Relaxed structures from a DFT study of interstitial Li at the Ga core of the 30° Shockley partial in GaP (F-43m)

They can include metastable forms and reference structures, such as a clean host or a free molecule. Learned potentials proposed many of the starting structures, and made any amorphous part.

The defect in the dipole's cell (Ga288LiP288, charge +2, net moment 1 μB), relaxed in r2SCAN:
577
Lattice="20.6184 -18.908 0.9328 19.5518 18.908 -0.8187 0 0 15.4207" pbc="T T T"
P 12.017 9.042 -0.341
Ga 27.62 9.835 -0.273
P 16.534 5.897 -0.172
Ga 25.433 6.684 -0.187
P 18.74 9.035 -0.155
P 25.41 9.036 -0.196
Ga 14.262 9.818 -0.225
P 14.288 12.189 -0.203
P 21.067 2.744 -0.06
Ga 16.598 3.54 -0.107
Ga 23.276 3.538 -0.081
P 23.22 5.893 -0.139
Ga 18.764 6.676 -0.14
Ga 20.967 9.818 -0.148
P 20.97 12.177 -0.117
Ga 16.533 12.968 -0.129
Ga 23.191 12.962 -0.143
P 23.213 15.321 -0.073
P 16.593 15.333 -0.049
Ga 18.838 16.135 -0.022
P 12.474 -0.441 0.143
Ga 14.629 0.398 0.056
Ga 21.178 0.388 0.053
Ga 25.814 -2.757 0.247
Ga 12.495 -2.806 0.279
P 28.166 -6.674 0.394
P 30.428 -3.452 0.397
Ga 10.317 -6.055 0.452
Ga 30.411 -5.876 0.481
P 10.348 -3.741 0.458
P 8.071 -6.734 0.572
Ga 5.865 -2.788 0.689
Ga 32.748 -2.743 0.834
P 5.907 -0.411 0.823
Ga 3.759 0.426 0.927
P 39.628 -0.403 1.051
Ga 37.427 0.407 1.105
P 32.859 -0.358 1.207
P 4.061 2.773 1.155
Ga 6.332 3.541 1.22
P 6.386 5.904 1.321
Ga 33.169 3.628 1.441
P 33.204 5.968 1.477
Ga 8.641 6.656 1.503
P 9.215 -0.601 1.617
P 10.987 2.697 1.627
P 30.957 2.904 1.619
Ga 28.755 6.74 1.618
P 28.745 9.081 1.634
Ga 10.894 9.848 1.561
Ga 13.214 3.529 1.735
P 13.163 5.891 1.661
P 26.558 5.91 1.731
Ga 15.401 6.676 1.74
P 15.387 9.04 1.716
Ga 24.299 9.817 1.74
P 17.725 2.748 1.845
P 24.401 2.751 1.849
Ga 26.599 3.555 1.795
P 19.884 5.891 1.796
Ga 22.105 6.676 1.789
P 22.079 9.033 1.776
Ga 17.623 9.82 1.769
P 17.638 12.184 1.801
P 24.295 12.173 1.767
Ga 19.87 12.971 1.82
P 28.895 -0.384 1.909
Ga 19.945 3.534 1.856
P 19.919 15.333 1.898
Ga 22.147 16.132 1.882
P 15.654 -0.398 2.037
P 22.319 -0.404 1.984
Ga 11.307 0.374 1.996
Ga 17.864 0.394 1.997
Ga 24.519 0.396 1.959
P 18.009 -16.137 2.115
Ga 20.239 -15.339 2.086
P 20.233 -3.543 2.112
Ga 15.78 -2.756 2.136
Ga 22.453 -2.761 2.118
P 20.298 -12.98 2.163
Ga 15.872 -12.17 2.221
Ga 22.532 -12.196 2.175
P 15.871 -9.818 2.245
P 22.551 -9.834 2.204
Ga 24.787 -9.057 2.249
Ga 18.093 -9.038 2.204
P 18.069 -6.682 2.189
P 24.779 -6.691 2.224
Ga 20.291 -5.901 2.175
P 13.575 -3.558 2.224
P 26.97 -3.541 2.208
Ga 13.615 -5.916 2.264
Ga 27.013 -5.908 2.298
Ga 9.191 -2.888 2.309
Ga 29.196 -2.732 2.268
Ga 30.946 0.682 2.345
P 29.28 -9.868 2.396
Ga 11.42 -9.067 2.372
P 11.406 -6.72 2.4
P 31.535 -6.67 2.448
Ga 6.958 -5.957 2.513
P 6.975 -3.607 2.563
Ga 7.214 0.391 2.631
Ga 33.791 -5.928 2.65
P 33.852 -3.56 2.749
Ga 36.118 -2.777 2.822
P 2.728 -0.406 2.857
Ga 0.532 0.407 2.909
P 36.324 -0.414 3.015
Ga 34.147 0.393 3.14
P 7.5 2.71 3.135
P 34.249 2.772 3.323
Ga 32.101 6.737 3.426
Ga 9.781 3.442 3.48
P 9.775 5.833 3.461
P 29.862 6.033 3.546
P 12.016 9.041 3.514
Ga 29.883 3.718 3.562
Ga 12.013 6.659 3.563
Ga 14.26 9.82 3.633
Ga 27.632 9.84 3.58
P 14.351 2.742 3.705
P 27.73 2.771 3.708
P 16.528 5.89 3.683
P 23.229 5.895 3.715
Ga 18.76 6.674 3.716
Ga 25.442 6.691 3.664
P 18.741 9.035 3.699
P 25.417 9.045 3.657
Ga 20.969 9.821 3.706
P 14.282 12.19 3.658
P 20.98 12.183 3.736
Ga 16.525 12.968 3.73
Ga 23.205 12.973 3.71
P 21.075 2.747 3.793
Ga 16.587 3.53 3.752
Ga 23.284 3.538 3.772
P 16.58 15.332 3.818
P 23.257 15.337 3.779
Ga 18.821 16.132 3.839
P 19.008 -0.399 3.918
P 25.612 -0.405 3.914
Ga 14.476 0.392 3.934
Ga 21.211 0.392 3.905
Ga 27.793 0.401 3.872
P 21.333 -16.135 4.007
Ga 23.575 -15.339 4.021
Ga 19.116 -2.756 4.031
P 12.233 -0.416 4.041
Ga 16.914 -15.335 4.061
P 16.965 -12.975 4.131
P 23.642 -12.979 4.106
Ga 19.191 -12.188 4.099
P 19.202 -9.828 4.128
Ga 21.431 -9.047 4.128
P 21.413 -6.686 4.111
Ga 16.957 -5.901 4.118
Ga 23.643 -5.91 4.138
P 16.904 -3.545 4.06
P 23.588 -3.549 4.066
Ga 12.442 -2.769 4.138
Ga 25.813 -2.759 4.104
Ga 25.886 -12.203 4.171
P 25.916 -9.834 4.19
Ga 14.764 -9.042 4.185
P 14.741 -6.691 4.176
P 28.172 -6.672 4.248
P 12.55 -9.834 4.268
Ga 28.16 -9.055 4.297
Ga 10.262 -5.896 4.316
Ga 30.41 -5.847 4.34
P 10.223 -3.507 4.327
P 30.443 -3.45 4.25
P 8.063 -6.716 4.428
Ga 5.936 -2.788 4.537
P 6.184 -0.421 4.632
Ga 32.731 -2.741 4.67
Ga 3.938 0.399 4.748
Ga 31.013 0.636 4.814
P 39.578 -0.407 4.924
Ga 37.386 0.407 4.988
P 4.09 2.761 5
P 33.06 -0.413 5.07
Ga 6.349 3.53 5.06
P 6.395 5.897 5.164
Ga 33.194 3.632 5.277
P 33.214 5.972 5.332
P 30.995 2.89 5.44
Ga 8.645 6.656 5.35
Ga 10.894 9.852 5.415
P 10.944 2.672 5.506
P 13.151 5.875 5.519
Ga 28.752 6.749 5.496
P 28.744 9.088 5.499
Ga 13.194 3.505 5.599
Ga 26.601 3.558 5.624
P 19.885 5.891 5.649
P 26.557 5.913 5.586
Ga 15.393 6.666 5.595
Ga 22.106 6.675 5.64
P 15.384 9.032 5.57
P 22.078 9.031 5.63
Ga 17.621 9.815 5.623
Ga 24.297 9.813 5.594
P 24.29 12.167 5.627
P 17.729 2.749 5.696
P 24.402 2.751 5.706
Ga 19.949 3.534 5.708
P 17.64 12.179 5.653
Ga 19.872 12.969 5.671
P 19.926 15.332 5.744
Ga 22.154 16.138 5.723
P 15.674 -0.403 5.833
P 29.067 -0.345 5.759
Ga 17.877 0.394 5.818
Ga 24.516 0.395 5.834
Ga 20.232 -15.336 5.944
P 22.315 -0.403 5.856
P 18.002 -16.135 5.974
P 20.295 -12.977 6.019
Ga 22.528 -12.188 6.032
P 18.069 -6.68 6.049
Ga 20.292 -5.9 6.033
P 13.578 -3.563 6.045
P 20.234 -3.542 5.973
Ga 15.781 -2.759 5.975
Ga 22.454 -2.76 5.976
Ga 11.177 0.365 6.045
Ga 15.878 -12.166 6.075
P 15.874 -9.815 6.105
P 22.552 -9.827 6.059
Ga 18.095 -9.036 6.062
Ga 24.789 -9.049 6.106
P 24.786 -6.683 6.079
Ga 13.619 -5.919 6.104
Ga 27.022 -5.894 6.148
P 26.995 -3.523 6.058
Ga 29.227 -2.692 6.097
P 29.282 -9.868 6.247
Ga 11.421 -9.068 6.195
P 11.409 -6.723 6.191
P 31.532 -6.67 6.301
Ga 6.951 -5.968 6.38
Ga 9.159 -2.885 6.377
Ga 33.785 -5.921 6.513
P 6.951 -3.622 6.456
P 33.835 -3.552 6.605
P 2.761 -0.399 6.649
Ga 36.098 -2.769 6.688
Ga 0.56 0.408 6.72
Ga 7.082 0.409 6.684
P 36.286 -0.403 6.916
Ga 34.1 0.441 7.015
P 7.462 2.737 7.012
P 9.156 -0.594 7.062
P 34.249 2.797 7.184
Ga 9.757 3.462 7.349
P 9.767 5.845 7.319
Ga 32.096 6.746 7.276
Ga 29.886 3.619 7.383
P 29.88 5.967 7.395
Ga 12.01 6.661 7.418
P 12.016 9.041 7.367
Ga 27.619 9.837 7.438
P 16.534 5.897 7.537
Ga 25.434 6.683 7.518
P 25.411 9.036 7.513
Ga 14.261 9.817 7.486
P 14.289 12.186 7.508
Ga 27.887 0.442 7.649
P 14.374 2.743 7.558
P 21.069 2.745 7.649
P 27.714 2.786 7.559
Ga 16.597 3.541 7.603
Ga 23.28 3.538 7.624
P 23.221 5.893 7.57
Ga 18.763 6.677 7.569
P 18.74 9.035 7.554
Ga 20.966 9.818 7.561
P 20.97 12.177 7.593
Ga 16.532 12.966 7.582
Ga 23.191 12.962 7.566
P 23.213 15.321 7.637
P 16.595 15.33 7.664
Ga 18.839 16.134 7.69
P 18.971 -0.397 7.779
P 25.686 -0.393 7.756
Ga 14.628 0.398 7.766
Ga 21.183 0.389 7.763
P 21.342 -16.136 7.853
Ga 16.921 -15.33 7.923
Ga 23.584 -15.342 7.865
P 16.887 -3.539 7.916
P 23.601 -3.541 7.919
Ga 19.103 -2.753 7.886
Ga 25.828 -2.751 7.947
P 12.473 -0.44 7.853
P 16.969 -12.972 7.988
P 23.646 -12.981 7.953
Ga 19.194 -12.186 7.957
Ga 25.891 -12.212 8.019
P 19.207 -9.826 7.984
P 25.917 -9.841 8.043
Ga 14.754 -9.038 8.04
Ga 21.435 -9.044 7.985
P 14.727 -6.683 8.034
P 21.42 -6.683 7.966
Ga 16.946 -5.897 7.975
Ga 23.649 -5.904 7.99
Ga 12.495 -2.806 7.989
P 12.53 -9.813 8.123
Ga 28.159 -9.059 8.15
P 28.168 -6.676 8.102
P 30.426 -3.457 8.103
Ga 10.317 -6.054 8.162
Ga 30.406 -5.854 8.193
P 10.348 -3.741 8.168
P 8.071 -6.733 8.283
Ga 5.865 -2.788 8.399
Ga 32.696 -2.739 8.522
P 5.906 -0.411 8.533
Ga 3.759 0.425 8.637
P 39.644 -0.405 8.769
Ga 37.448 0.405 8.824
P 32.914 -0.377 8.906
P 4.06 2.773 8.865
Ga 6.331 3.541 8.93
P 6.386 5.903 9.031
Ga 33.2 3.634 9.142
P 33.209 5.972 9.184
Ga 8.64 6.655 9.212
P 9.214 -0.6 9.326
P 10.986 2.697 9.337
P 30.976 2.925 9.337
Ga 28.754 6.745 9.325
P 28.745 9.085 9.345
Ga 10.895 9.845 9.27
Ga 13.214 3.529 9.445
P 13.162 5.891 9.37
P 26.557 5.916 9.44
P 15.387 9.038 9.427
Ga 24.298 9.818 9.449
Ga 26.596 3.562 9.487
P 19.883 5.891 9.505
Ga 15.401 6.675 9.45
Ga 22.104 6.677 9.497
P 22.079 9.033 9.485
Ga 17.623 9.819 9.48
P 17.639 12.182 9.511
P 24.295 12.173 9.477
Ga 19.871 12.969 9.531
P 17.724 2.749 9.554
P 24.401 2.752 9.558
Ga 19.944 3.535 9.564
P 19.921 15.331 9.61
Ga 22.149 16.132 9.593
P 15.652 -0.398 9.746
P 22.328 -0.401 9.693
P 28.927 -0.394 9.657
Ga 11.306 0.374 9.707
Ga 17.862 0.395 9.705
Ga 24.533 0.397 9.659
Ga 30.98 0.647 9.708
P 18.018 -16.137 9.826
Ga 20.245 -15.338 9.797
P 20.235 -3.541 9.821
Ga 15.78 -2.755 9.845
Ga 22.455 -2.759 9.823
P 20.3 -12.979 9.874
Ga 15.878 -12.167 9.929
Ga 22.533 -12.195 9.886
P 22.553 -9.832 9.914
Ga 18.095 -9.037 9.913
P 18.07 -6.68 9.899
P 24.78 -6.689 9.934
Ga 20.293 -5.899 9.884
P 13.575 -3.558 9.934
P 26.978 -3.537 9.915
P 15.873 -9.816 9.955
Ga 24.788 -9.055 9.959
Ga 13.615 -5.915 9.974
Ga 27.015 -5.907 10.002
Ga 9.191 -2.887 10.019
Ga 29.214 -2.743 9.964
P 29.28 -9.87 10.104
Ga 11.42 -9.064 10.082
P 11.406 -6.718 10.11
P 31.535 -6.678 10.152
Ga 6.957 -5.956 10.223
P 6.975 -3.606 10.273
Ga 7.214 0.391 10.341
Ga 33.788 -5.928 10.358
P 33.842 -3.558 10.436
Ga 36.111 -2.782 10.53
P 2.733 -0.407 10.571
Ga 0.539 0.407 10.626
P 36.332 -0.418 10.731
Ga 34.161 0.4 10.807
P 7.5 2.71 10.846
P 34.262 2.772 11.03
Ga 32.104 6.737 11.133
Ga 9.781 3.442 11.19
P 9.775 5.833 11.172
P 12.017 9.039 11.224
Ga 29.861 3.72 11.261
P 29.862 6.033 11.252
Ga 12.014 6.657 11.274
Ga 14.26 9.819 11.343
Ga 27.631 9.843 11.291
P 14.351 2.743 11.415
P 27.713 2.789 11.42
P 16.528 5.89 11.394
P 23.226 5.897 11.424
Ga 18.76 6.674 11.426
Ga 25.438 6.694 11.372
P 18.741 9.034 11.41
P 25.416 9.047 11.367
Ga 20.969 9.821 11.417
P 14.283 12.19 11.365
P 20.981 12.183 11.447
Ga 16.527 12.966 11.44
Ga 23.206 12.972 11.421
Ga 27.778 0.432 11.538
P 21.072 2.747 11.501
Ga 16.587 3.53 11.462
Ga 23.279 3.541 11.477
P 16.58 15.33 11.525
P 23.258 15.336 11.49
Ga 18.822 16.131 11.548
P 19.005 -0.4 11.625
P 25.614 -0.405 11.63
Ga 14.476 0.393 11.644
Ga 21.207 0.392 11.607
P 21.336 -16.136 11.72
Ga 23.577 -15.34 11.733
Ga 19.115 -2.756 11.74
Ga 16.928 -15.333 11.772
P 16.967 -12.974 11.842
P 23.642 -12.98 11.817
Ga 19.193 -12.187 11.81
P 19.202 -9.827 11.839
Ga 21.431 -9.047 11.838
P 21.413 -6.686 11.821
Ga 16.956 -5.902 11.828
Ga 23.643 -5.911 11.846
P 16.903 -3.545 11.769
P 23.586 -3.548 11.775
Ga 12.442 -2.769 11.849
Ga 25.809 -2.762 11.802
P 12.232 -0.416 11.751
Ga 25.886 -12.204 11.881
P 25.915 -9.836 11.9
Ga 14.764 -9.042 11.894
P 14.741 -6.691 11.886
P 12.549 -9.835 11.978
Ga 28.159 -9.061 12.005
P 28.168 -6.678 11.956
Ga 10.262 -5.896 12.026
Ga 30.41 -5.872 12.044
P 10.223 -3.507 12.038
P 30.44 -3.475 11.951
P 8.062 -6.714 12.138
Ga 5.937 -2.788 12.248
P 6.186 -0.421 12.344
Ga 32.722 -2.765 12.358
Ga 3.941 0.398 12.461
P 39.577 -0.407 12.638
Ga 30.968 0.657 12.569
P 33.011 -0.412 12.724
Ga 37.385 0.408 12.7
P 4.091 2.76 12.711
Ga 6.35 3.53 12.771
P 6.396 5.897 12.875
Ga 33.202 3.628 12.978
P 33.209 5.967 13.042
P 30.982 2.903 13.137
Ga 8.645 6.655 13.061
Ga 10.896 9.845 13.127
P 10.944 2.673 13.217
P 13.151 5.874 13.231
Ga 28.75 6.748 13.205
P 28.743 9.087 13.207
Ga 13.194 3.505 13.311
Ga 26.581 3.569 13.34
P 26.551 5.92 13.296
Ga 15.393 6.666 13.306
P 15.384 9.032 13.28
P 22.078 9.031 13.341
Ga 17.622 9.815 13.334
Ga 24.297 9.813 13.306
P 24.29 12.167 13.338
P 17.729 2.748 13.406
P 24.39 2.753 13.414
Ga 19.948 3.534 13.418
P 19.885 5.891 13.36
Ga 22.105 6.675 13.351
P 17.641 12.178 13.363
Ga 19.873 12.969 13.381
Ga 22.155 16.137 13.433
P 15.673 -0.403 13.543
P 29.025 -0.369 13.474
Ga 17.876 0.394 13.527
Ga 24.493 0.398 13.536
P 19.926 15.331 13.454
P 22.3 -0.405 13.56
P 18.003 -16.136 13.688
Ga 20.234 -15.336 13.656
P 20.295 -12.977 13.73
Ga 22.527 -12.19 13.743
Ga 20.29 -5.902 13.744
P 20.231 -3.544 13.683
Ga 15.781 -2.76 13.685
Ga 22.45 -2.762 13.684
Ga 15.877 -12.169 13.785
P 15.871 -9.818 13.815
P 22.55 -9.829 13.77
Ga 24.787 -9.054 13.816
Ga 18.093 -9.039 13.772
P 18.067 -6.682 13.76
P 24.78 -6.688 13.79
Ga 13.619 -5.92 13.814
P 13.577 -3.564 13.755
P 26.965 -3.538 13.769
Ga 29.19 -2.756 13.773
Ga 11.178 0.365 13.756
Ga 11.42 -9.069 13.905
P 11.409 -6.724 13.901
Ga 27.017 -5.911 13.857
P 29.282 -9.87 13.958
P 31.537 -6.675 14.009
Ga 6.952 -5.968 14.091
Ga 9.159 -2.885 14.088
Ga 33.788 -5.923 14.219
P 6.951 -3.622 14.167
P 33.835 -3.548 14.306
Ga 36.1 -2.77 14.392
P 2.761 -0.4 14.36
Ga 0.56 0.407 14.431
Ga 7.084 0.409 14.395
P 36.249 -0.401 14.611
Ga 34.054 0.448 14.73
P 7.463 2.738 14.723
P 9.157 -0.594 14.774
P 34.233 2.8 14.899
P 9.767 5.846 15.03
Ga 32.092 6.74 14.99
Ga 9.758 3.462 15.06
Ga 29.871 3.611 15.116
P 29.874 5.96 15.099
Ga 12.011 6.661 15.13
P 14.374 2.742 15.268
P 27.695 2.788 15.264
Li 30.631 -0.787 15.435
Ga 27.81 0.448 15.378
P 18.967 -0.398 15.488
P 25.638 -0.403 15.458
P 21.343 -16.136 15.565
Ga 16.913 -15.332 15.632
Ga 23.585 -15.342 15.576
P 16.886 -3.541 15.627
P 23.591 -3.547 15.63
Ga 19.101 -2.755 15.597
P 16.964 -12.974 15.699
P 23.646 -12.981 15.663
Ga 19.19 -12.189 15.667
Ga 25.892 -12.212 15.73
P 19.204 -9.829 15.695
Ga 21.432 -9.047 15.695
P 14.725 -6.686 15.744
P 21.416 -6.687 15.677
Ga 16.945 -5.899 15.685
Ga 23.645 -5.909 15.703
P 12.528 -9.817 15.833
P 25.918 -9.841 15.754
Ga 14.751 -9.041 15.751
Ga 28.161 -9.062 15.861
